Within PET-OMat-S (machine-learned potential), In₃AlLa₄Se₈ (space group Cm, monoclinic) is found to have an atomic volume of 26.6 Å3/atom. NaB₆C (space group Amm2, orthorhombic) was studied in HSE12s, where its atomic volume equals 7.9 Å3/atom. A (001) film of Ag4Cu (about 11 Å thick ({103} on the underlying tetragonal axes), with Pd for the outermost Ag) was studied in PBEsol, where its mean nearest-neighbour (NN) spacing equals 2.633 Å, its thickness excluding van der Waals radii equals 9.703 Å and its distance from a substituent to the closest unsubstituted atom of the slab equals 2.708 Å. Within GW (G0W0 from r2SCAN), Rb₂GeAs₂ (space group Ibam, orthorhombic) is found to have a calculated widest band gap in the vicinity of the Fermi level of 1.843 eV and a calculated ε(lowest unoccupied) − ε(highest occupied) of 1.843 eV.